| crystal | symmetry | system | theory | remark | surface energy γ [J m-2] | measured |
|---|---|---|---|---|---|---|
| titania (anatase) | - | (110) facet, 6.7 Å thin film | PBE | - | 1.2 | TiO2 (anatase, I41/amd): mean surface energy = 0.7 J/m² |
| CsCl-type LiHg | Pm-3m, no. 221 | (110) facet, 4.6 Å thin film | WC | doubtful: it includes the strain energy of another functional's geometry | 0.6 | - |
| HfNbCN | R3m | (11-20) surface, 8.0 Å film | PET-OMat-S (machine-learned potential) | - | 2.7 | - |
| AlNbO4 | Pbcn | (010) surface, 11.3 Å film | PBE | doubtful: it includes the strain energy of another functional's geometry | 0.9 | - |
| trigonal Sn$_3$CGe$_2$ | P3m1, no. 156 | (11-20) facet, 8.1 Å thin film | PBEsol | - | 0.6 | - |
| hexagonal ScH$_2$Cl | P6/mmm, no. 191 | (11-20) facet, 7.1 Å thin film | PET-OMat-S (machine-learned potential) | - | 0.4 | - |
| LiF | Fm-3m | (110) surface, 10.1 Å film | SevenNet-l3i5 (machine-learned potential) | - | 0.8 | LiF (Fm-3m): surface energy = 0.34 J/m² (single crystal) |
| hexagonal vanadium disilicide | - | (0001) facet, 6.4 Å thin film | r2SCAN | doubtful: it includes the strain energy of another functional's geometry | 2.1 | - |
| MgLiBi | F-43m | (110) surface, 7.0 Å film | PET-OMat-S (machine-learned potential) | doubtful: the cells may differ in a second way, such as a distortion that only some of them made, so their differences needn't come from the stated change | 0.4 | - |
| rock-salt SrO | Fm-3m | (001) surface, 15.6 Å film | PBEsol | doubtful: it includes the strain energy of another functional's geometry | 0.6 | - |
| orthorhombic SnSiO$_4$ | C222$_1$, no. 20 | (110) facet, 10.2 Å thin film | r2SCAN+D3(BJ) | - | 0.6 | - |
| orthorhombic SiCO$_4$ | C222$_1$, no. 20 | (110) facet, 13.5 Å thin film | RPBE | doubtful: it includes the strain energy of another functional's geometry | 0.1 | - |
| NbWCN | Cm | (010) surface, 8.7 Å film | LDA | - | 3.8 | - |
| MgSiO3 | C2/m | (001) surface, 16.5 Å film | LDA | doubtful: it includes the strain energy of another functional's geometry | 2.0 | - |
| tetragonal Ti$_2$CN | P4/mmm, no. 123 | (110) facet, 12.9 Å thin film | PBE | - | 1.4 | - |
| tetragonal CoAg$_2$Cu | P4mm, no. 99 | (110) facet, 3.8 Å thin film | PBEsol | - | 1.4 | - |
| orthorhombic Pd$_2$Ni$_3$ | Immm, no. 71 | (001) facet, 19.9 Å thin film | MEAM (force field) | - | 1.8 | - |
| tetragonal Li$_2$GaPTe | P4/mmm, no. 123 | (110) facet, 7.7 Å thin film | r2SCAN | doubtful: it includes the strain energy of another functional's geometry | 0.4 | - |
| monoclinic RuSbS | P2$_1$/c, no. 14 | (001) facet, 11.5 Å thin film | LDA | doubtful: it includes the strain energy of another functional's geometry | 1.4 | - |
| trigonal stannic oxide | P3$_2$21, no. 154 | (0001) facet, 6.4 Å thin film | PET-OMat-S+D3(BJ) (machine-learned potential) | - | 1.2 | - |
| HfZrO4 | Pmmn | (100) surface, 7.1 Å film | PBEsol | - | 1.1 | - |
| cubic mercuric telluride | F-43m, no. 216 | (110) facet, 11.8 Å thin film | SCAN | doubtful: it includes the strain energy of another functional's geometry | 0.2 | - |
| L12 Zr$_3$Al | - | (111) facet, 7.5 Å thin film | EAM (force field) | - | 1.2 | - |
| trigonal PdNi$_2$ | P-3m1, no. 164 | (10-10) facet, 11.4 Å thin film | MACE-MPA-0 (machine-learned potential) | - | 1.8 | - |